- KHClF [Ima2]: r2SCAN CBM effective mass 0.50 m0
- GaSnBr₃ [R3c]: r2SCAN+rVV10 CBM effective mass 1.10 m0
- KCuNpS₃ [Cmcm]: r2SCAN CBM effective mass 3.80 m0
- Li₃Er₂YSe₆ [C2/m]: r2SCAN CBM effective mass 0.45 m0
- Al2Si2O7 [C2/c]: r2SCAN CBM effective mass 0.45 m0
- LiZrNiGa [F4̄3m]: r2SCAN CBM effective mass 1.10 m0
- LiCuCO3 [Ibca]: r2SCAN CBM effective mass 2.10 m0
- SrLaGaS₄ [P2₁/m]: r2SCAN+rVV10 CBM effective mass 0.62 m0
- K2NaH3 [P-3m1]: r2SCAN CBM effective mass 0.54 m0
- BiAu3O6 [C2/m]: r2SCAN CBM effective mass 0.90 m0
- Ag₃BiTe₃ [R3̄]: r2SCAN+rVV10 CBM effective mass 0.25 m0
- Ba3AgBiO6 [R-3c]: r2SCAN CBM effective mass 0.52 m0
- RbH₂BrF₈ [C2/m]: r2SCAN CBM effective mass 23.00 m0
- BaVF₄ [Cmcm]: r2SCAN+U CBM effective mass 0.58 m0
- Rb2ZnSi2O6 [C2221]: r2SCAN CBM effective mass 0.44 m0
- Ag2HfF6 [P21/c]: r2SCAN CBM effective mass 0.59 m0